Crystal; Space group; Method; (ρλ)_max (worst transport axis) [×10⁻¹⁶ Ω m²]
Pd₂Ag₂Ga₇ intermetallic; C2/m; DFT-r2SCAN; 18.8
SrMg₂Pd₂ intermetallic; I4/mmm; DFT-r2SCAN; 17.5
YMnSiN; P4/nmm; DFT-r2SCAN; 49.4
Ni2PdZn4; I4/mmm; DFT-r2SCAN; 17.8